{"formula": "(110)-oriented L21 HoCu2In surface", "case": "4.6 Å thick layer", "xc": "r2SCAN meta-GGA", "largest local spin magnetic moment μ_spin [μB]": 3.577}
{"formula": "NaInP", "sg": "C2/m", "case": "neutral P interstitial, 36-atom cell, from the pure elements", "xc": "DFT (PBEsol)", "remark": "doubtful", "formation energy [eV]": 0.9}